{"compound": "the gas-phase ion-pair formation e⁻ + TiCp(OMe) → TiCp⁺ + OCH3⁻ + e⁻", "method": "PBE0-D3(BJ)//ωB97X-D3(BJ)", "remark": "not checked against measurements", "thermochemical threshold energy at 0 K [eV]": 8.96}
{"compound": "hydroxylated α-Al2O3(0001) (15.3 bridging OH per nm²) with adsorbed Mn2(CO)10", "system": "adsorbed without dissociation, 0.73/nm²", "method": "RPBE-D3//r2SCAN+rVV10", "remark": "not checked against measurements", "adsorption energy (negative if bound) [eV]": -0.65}
{"compound": "Si(111), with one F on each top Si atom", "system": "etch step (*Si)3Si• + IF5(g) → (*Si)3SiF + IF4(g) (the dangling bond taking F from IF5), 1.15 nm² cell", "method": "HSE06-D3(BJ)//r2SCAN+rVV10", "remark": "this method missed its lab check on barriers; semilocal DFT tends to lower or remove radicals' barriers", "activation barrier (from the adsorbed state) [eV]": 0.24, "transition-state energy (relative to the separated reactants) [eV]": -0.15, "reverse barrier (from the adsorbed products) [eV]": 1.63, "overall barrier (largest rise from any state to a later one, desorption included) [eV]": 0.24}
{"compound": "amorphous In-Zn oxide (In:Zn = 1:3)", "system": "O atom (bonded to 1 In and 3 Zn; 3.42 Å from the defect) at interstitial H (charge +1; as a hydroxyl; nearest metals Zn at 2.4 Å, Zn at 2.4 Å, Zn at 2.5 Å, Zn at 2.9 Å and Zn at 2.9 Å)", "method": "HSE06 on r2SCAN geometries", "remark": "such values missed their lab check; a learned potential made the glass", "quadrupole coupling C_Q of ¹⁷O [MHz]": 4.80}